scattering in proportion to the density of states in r2SCAN with spin-orbit coupling predicts that CaSrSi (space group Pnma) (temperature: 900, doping: 20) has an n-type Seebeck coefficient S (n = 10²⁰ cm⁻³, T = 900 K, scattering rate ∝ DOS) of -82 μV/K and a thermoelectric power for 10²⁰ holes/cm³ at 900 K in the DOS scattering model of 265 μV/K.